First-principles data

We ran HSE06@PBE on rutile SnO2 [P42/mnm, #136] (under biaxial strain of +1% in the (001) plane) and found that its calculated smallest valence-to-conduction band gap at the same k-point is 2.622 eV. In experiments on unstrained SnO2 (P42/mnm), the band gap is 3.5 eV (approximate).
We ran DFT-LDA on a sheet of ordered InTe0.5Se0.5 (remark: doubtful) and found that its conduction band minimum below the vacuum level is 4.7 eV.
We ran DFT (PBEsol) on Hf3V2N5 [Immm, #71] (remark: doubtful) and found that its magnetic moment per atom is 0.0 μB per atom.
When Zr2Ti2CN3 [R3m, #160] is calculated with r2SCAN meta-GGA, the V/N is 11 A^3/atom.
We ran optB88-vdW on Sn2SbAsTe5 [P3m1, #156] and found that its formation enthalpy is -0.2 eV per atom.
We ran RPBE on InAlPAs [P3m1] (+1% biaxial strain in the (0001) plane) and found that its energy relative to the unstrained structure is 1.937 meV per atom and its ⟨σ_∥⟩ (tension positive) is 1.309 GPa.
We ran PET-OMAD-S (machine-learned potential) on Zr3WGe3Si5 [P2, #3] and found that its formation enthalpy is -0.5 eV per atom.
We ran AM05 on ordered Mg0.25Zn0.75O [P3m1, #156] and found that its lowest optical phonon frequency at Γ (imaginary shown as negative) is 69.61 cm-1.
We ran MACE-MPA-0 (machine-learned potential) on ordered Mo0.5W0.5 [Cmm2, #35] and found that its V/N is 16 A^3/atom.
When CrTiNbN3 [P-3m1, #164] (uniaxially strained by +3.6% along [0001]) is calculated with DFT (PBEsol), the V/N is 10 A^3/atom.
We ran r2SCAN meta-GGA on NaCl-type HgS (at 8 GPa) and found that its electronic density of states near the Fermi level (within about 0.2 eV) is 0.407 states/eV per atom and its avg. Fermi velocity v_F is 5.764 10⁵ m/s.
When TiSi2O6 [C222] is calculated with r2SCAN meta-GGA, the V/N is 16 A^3/atom.
We ran DFT-LDA on a sheet of ordered Ge0.5Sn0.5Se2 (ε_biax = +1.6% in plane) and found that its ionization potential (IP) is 6.2 eV.
We ran DFT (PBEsol) on La5Ge3 [P63/mcm, #193] and found that its electronic density of states near the Fermi level (within about 0.4 eV) is 1.034 states/eV per atom.
We ran DFT-LDA on Li2HfO3 [C2/m, #12] (+3% equibiaxial strain in (001), other strain components zero) and found that its average nearest-neighbor distance ⟨d_NN⟩ is 2.010 Å, its min. O–1NN distance is 1.966 Å and its maximum first-shell bond length around oxygen is 2.181 Å.
When Be4TaCr [P63/mmc] is calculated with DFT (PBE), the magnetic moment per atom is 0.0 μB per atom.